| formula | space group | functional | net magnetic moment μ [μ_B/atom] |
|---|---|---|---|
| Tl<sub>2</sub>Ac<sub>2</sub>SnTe<sub>5</sub> | Cm | r2SCAN+rVV10 | 0.00 |
| LaBe<sub>2</sub>Ga<sub>2</sub> | I4/mmm | PBEsol | 0.00 |
| Ba<sub>3</sub>Ge<sub>3</sub>I<sub>2</sub> | C2/m | r2SCAN+rVV10 | 0.00 |
| Ba<sub>3</sub>Sc<sub>2</sub>O<sub>5</sub>S | P4/mmm | r2SCAN | 0.00 |